Calculated properties

## ReWMoS<sub>5</sub>Se, nanosheet
DFT (LDA) results
remark: doubtful: it includes the strain energy of another functional's geometry
enthalpy of formation: -0.74 eV atom⁻¹

## Na<sub>3</sub>PS<sub>2</sub>Se<sub>2</sub> (P2<sub>1</sub>)
DFT (LDA) results
remark: doubtful: it includes the strain energy of another functional's geometry
enthalpy of formation: -0.86 eV atom⁻¹

## Ba3Sr (Fm-3m)
SevenNet-l3i5 (machine-learned potential) results
enthalpy of formation: 0.00 eV atom⁻¹

## CaHfSi2 (Amm2)
DFT (LDA) results
enthalpy of formation: -0.57 eV atom⁻¹

## Zn<sub>3</sub>MgSi<sub>4</sub>N<sub>8</sub> (P1)
DFT-PBEsol results
enthalpy of formation: -1.03 eV atom⁻¹

## CuZn<sub>2</sub>CdMg<sub>2</sub>O<sub>6</sub> (Cm)
DFT-PBE results
enthalpy of formation: -1.57 eV atom⁻¹

## AlNb<sub>2</sub>C MAX phase (P6<sub>3</sub>/mmc)
DFT-r2SCAN results
enthalpy of formation: -0.63 eV atom⁻¹

## NbBiK<sub>2</sub>O<sub>6</sub> (Fm-3m)
revTPSS results
enthalpy of formation: -1.75 eV atom⁻¹

## HfSiO4 (P21/m)
MACE-MPA-0 (machine-learned potential) results
enthalpy of formation: -3.16 eV atom⁻¹
expt.: HfSiO4 (hafnon (zircon structure), I41/amd): formation enthalpy -2050.6 kJ/mol (298 K, drop solution calorimetry)

## Bi<sub>8</sub>PdPt<sub>3</sub> (R-3)
DFT-PBE results
enthalpy of formation: -0.23 eV atom⁻¹

## Cu3O4 (Fd-3m)
DFT-PBEsol results
remark: doubtful: it includes the strain energy of another functional's geometry
enthalpy of formation: -0.48 eV atom⁻¹

## Ge<sub>4</sub>TeSe<sub>3</sub>, nanosheet
vdW-DF-cx results
remark: doubtful: it includes the strain energy of another functional's geometry
enthalpy of formation: -0.05 eV atom⁻¹

## Nb<sub>2</sub>Ta<sub>2</sub>CN<sub>3</sub> (Cmm2)
DFT-PBE results
enthalpy of formation: -0.96 eV atom⁻¹

## Nb<sub>2</sub>MgSr<sub>3</sub>O<sub>9</sub> (P-3m1)
r2SCAN+rVV10 results
enthalpy of formation: -3.27 eV atom⁻¹

## Al<sub>2</sub>NP (R-3m)
SevenNet-0 (machine-learned potential) results
enthalpy of formation: -0.53 eV atom⁻¹

## SnCdSi<sub>2</sub>O<sub>6</sub> (C2/c)
r2SCAN+D3(BJ) results
remark: doubtful: it includes the strain energy of another functional's geometry
enthalpy of formation: -2.36 eV atom⁻¹